First-principles data

compound, symmetry, case, theory, remark, result
Ga4Se3S, P3m1, "-3.6% biaxial strain in the (0001) plane, other dimensions held", PBE0@PBE, -, calculated band-gap energy 2.65 eV
cobalt ruthenium oxide Co₂RuO₄, "Imma, orthorhombic", uniaxial strain ∥ [010]: +2%, r²SCAN, -, magnetic moment per atom 0.37 μB per atom
rubidium zirconium tungsten chloride Rb₂ZrWCl₆, "P3̄m1, trigonal", -, MACE-MPA-0 (machine-learned potential), doubtful: it relaxed to a cell whose proportions differ from the given one's by over 8%, Voigt–Reuss–Hill shear modulus 10.62 GPa; Young's modulus (Voigt–Reuss–Hill average) 28.20 GPa; stiffness matrix element C11 42.37 GPa; stiffness matrix element C12 18.88 GPa; stiffness matrix element C13 17.11 GPa; stiffness matrix element C33 56.58 GPa
Ag₂MgSiTe₄, "Ama2, orthorhombic", -, SevenNet-0 (machine-learned potential), doubtful: it relaxed to a cell whose proportions differ from the given one's by over 8%, Voigt–Reuss–Hill shear modulus 8.00 GPa; Young's modulus (Voigt–Reuss–Hill average) 22.40 GPa; maximum phonon frequency at Γ (simulation cell) 318.5 cm^-1; energy relative to the ordered I4̄ structure 74.86 meV atom⁻¹
yttrium indium aluminum nitride YInAl₂N₄, "Cm, monoclinic", -, GGA-PBE, -, CBM effective mass 0.20 m0
CGe₂Si, "P6̄m2, hexagonal", at 1 gigapascals, r²SCAN+D3(BJ), -, relative change in volume ΔV/V0 -6.031 %
CoPt2Al, P3m1, at 10 GPa, GGA-PBEsol, -, volume per atom 13.1 Å3/atom
indium aluminum phosphide InAl₅P₆, "Cm, monoclinic", with the lattice vectors of GaAl₅P₆, HSE06@PBE, -, calculated smallest valence-to-conduction band gap at the same k-point 2.655 eV